Calculated properties

- GaAlP2 (P-4m2): DFT-PBEsol atomic volume 20.3 Å3/atom